First-principles data

| Compound | Space group | Case | Functional | Surface energy γ [J/m²] |
|---|---|---|---|---|
| TiNbCAs | P-6m2 | (11-20) surface, 8.1 Å film | PET-MAD-S 1.6 (machine-learned potential) | 2.38 |
| ScNi2Cu4 | I4/mmm | (101) surface, 11.2 Å film | PET-OMat-S (machine-learned potential) | 1.75 |
| MgSnBi2 | I-42d | (110) surface, 14.2 Å film | PBEsol | 0.39 |
| Fe3MnNi3Pt | P4mm, no. 99 | (110)-oriented surface, 3.7 Å film | PBEsol | 2.46 |